Simulation summary

amorphous SiO2 with 4.1 OH groups per square nanometer, reaction O-H* + O-SiF3* → (O)2SiF2* + HF (later ligand exchange; following O-H* + SiF4 → O-SiF3* + HF; the grafted Si is bonded to one O of the surface), A = 1.45 nm² per surface cell; r²SCAN+rVV10 (remark: one patch of a glass that a learned potential made); Bader charge of the reacting Si atom at the transition state 3.39 e; Bader charge of the reacting F atom at the transition state -0.83 e